DFT results

Formula & Space group & System & Method & Remark & Result \\
\hline
bixbyite In2O3 & Ia-3 & interstitial N, net spin 2 μB at charge +1 and 1 μB at charge 0 & HISS & - & mass-weighted lattice relaxation ΔQ between the +1 and 0 charge states 2.68 amu^½ Å; largest atom displacement on changing charge state, +1/0 0.14 Å \\
hexagonal La2O3 & P-3m1 & N on O's site, net spin 1 μB at charge 0 and 0 μB at charge -1 & HISS & - & mass-weighted lattice relaxation ΔQ between the 0 and -1 charge states 2.85 amu^½ Å; largest atom displacement on changing charge state, 0/-1 0.08 Å \\
HfSiO4 & I4_1/amd, No. 141 & cobalt atom occupying a hafnium lattice site, net spin 4 μB at charge -1 and 3 μB at charge -2 & DFT (r2SCAN) & - & mass-weighted lattice relaxation ΔQ between the -1 and -2 charge states 2.03 amu^½ Å; largest atom displacement on changing charge state, -1/-2 0.15 Å \\
monoclinic Ga2O3 & - & strontium atom occupying a gallium lattice site, on the Ga site with 6 O neighbours at a mean 2.00 Å, net spin 1 μB at charge 0 and 0 μB at charge -1 & DD-r2SCAN & the same atoms are lower as another defect & mass-weighted lattice relaxation ΔQ between the 0 and -1 charge states 2.78 amu^½ Å; largest atom displacement on changing charge state, 0/-1 0.22 Å \\
cubic GaP & - & platinum atom occupying a gallium lattice site, net spin 2 μB at charge +1 and 3 μB at charge 0 & hybrid DFT (HSE06) & the spin is unsure & mass-weighted lattice relaxation ΔQ between the +1 and 0 charge states 1.72 amu^½ Å; largest atom displacement on changing charge state, +1/0 0.09 Å \\
N on O's site near the interface of amorphous HfO2 on amorphous InGa3Zn2O8 & - & 2.3 Å into the amorphous InGa3Zn2O8 from interface 1, at a site bonded to 2 Ga + 1 In & hybrid DFT (HSE06) & one site in one model; a metastable level; the glass itself may hold the carrier; includes a wider rearrangement of the stack; not converged with the cell's size; this method missed its lab check; includes rebonding & 1D configuration coordinate offset ΔQ, charge states +3/+2 29.5 amu^½ Å \\
cubic Y2O3 & Ia-3, No. 206 & germanium atom occupying an yttrium lattice site, on the Y site with 6 O neighbours at a mean 2.28 Å, net spin 1 μB at charge -2 and 0 μB at charge -3 & DD-r2SCAN & - & mass-weighted lattice relaxation ΔQ between the -2 and -3 charge states 2.15 amu^½ Å; largest atom displacement on changing charge state, -2/-3 0.12 Å \\
rhombohedral LaAlO3 & R-3c, No. 167 & cobalt atom occupying an aluminum lattice site, net spin 0 μB at charge 0 and 1 μB at charge -1, in a metastable form at charge -1 & hybrid DFT (HSE06) & a lower electronic state was found & mass-weighted lattice relaxation ΔQ between the 0 and -1 charge states 1.92 amu^½ Å; largest atom displacement on changing charge state, 0/-1 0.14 Å \\
β-SiC & - & beryllium atom occupying a silicon lattice site, net spin 2 μB at charge 0 and 1 μB at charge -1 & hybrid DFT (HSE06) & the spin is unsure & mass-weighted lattice relaxation ΔQ between the 0 and -1 charge states 0.99 amu^½ Å; largest atom displacement on changing charge state, 0/-1 0.22 Å \\
magnesium oxide MgO & Fm-3m, No. 225 & nickel atom occupying a magnesium lattice site, net spin 1 μB at charge +1 and 2 μB at charge 0 & HISS & - & mass-weighted lattice relaxation ΔQ between the +1 and 0 charge states 1.63 amu^½ Å; largest atom displacement on changing charge state, +1/0 0.18 Å \\
C & Fd-3m, No. 227 & complex formed by silicon at a substitutional site and the vacancy, net spin 2 μB at charge 0 and 1 μB at charge -1 & hybrid DFT (HSE06) & - & mass-weighted lattice relaxation ΔQ between the 0 and -1 charge states 0.52 amu^½ Å; largest atom displacement on changing charge state, 0/-1 0.08 Å \\
monoclinic HfO2 & P21/c & Lu on Hf's site next to Lu on Hf's site, net spin 0 μB at charge 0 and 1 μB at charge -1, in a metastable form at charge -1 & DFT (r2SCAN) & one charge is never the lowest (negative U) & mass-weighted lattice relaxation ΔQ between the 0 and -1 charge states 7.74 amu^½ Å; largest atom displacement on changing charge state, 0/-1 1.46 Å \\
wurtzite AlN & - & complex formed by a titanium atom occupying an aluminum lattice site and hydrogen at an interstitial site, net spin 0 μB at charge 0 and 1 μB at charge -1 & DFT (r2SCAN) & - & mass-weighted lattice relaxation ΔQ between the 0 and -1 charge states 0.86 amu^½ Å; largest atom displacement on changing charge state, 0/-1 0.09 Å \\
interstitial H near the interface of pseudomorphic Al0.25Ga0.75As on GaAs(001) & - & 2.8 Å into the Al0.25Ga0.75As from interface 1, bonded to 1 As + 1 Ga at charge +1, bonded to 1 Al at charge -1 & hybrid DFT (HSE06) & one site in one model; its depth differs with its charge; this method missed its lab check; includes rebonding & 1D configuration coordinate offset ΔQ, charge states +1/-1 8.6 amu^½ Å \\
interstitial O near the interfaces of the Si(110)/SiO2/HfO2 stack & - & 1.1 Å into the amorphous HfO2 from interface 3, the second interface of SiO2 with HfO2, bonded to 3 Hf + 1 O at charge 0, bonded to 2 Hf at charge -2 & hybrid DFT (HSE06) & one site in one model; one charge is only metastable; its depth differs with its charge; this method missed its lab check; includes rebonding & 1D configuration coordinate offset ΔQ, charge states -1/-2 15.7 amu^½ Å \\
ordered Hf0.5Zr0.5O2 & Pc, No. 7 & sulfur atom occupying an oxygen lattice site, on the O site with 2 Hf + 2 Zr neighbours at a mean 2.19 Å, net spin 0 μB at charge +6 and 1 μB at charge +5 & HISS & it has rearranged away from the named sites; one charge is never the lowest (negative U); an unsure charge correction; a lower structure may be missing & mass-weighted lattice relaxation ΔQ between the +6 and +5 charge states 4.06 amu^½ Å; largest atom displacement on changing charge state, +6/+5 0.43 Å \\